formula  symmetry  system  theory  remark  highest optical phonon frequency at Γ [1/cm]
SnSiO4  Cmmm  -1.6% biaxial strain in the (100) plane  PBE  without LO-TO splitting  835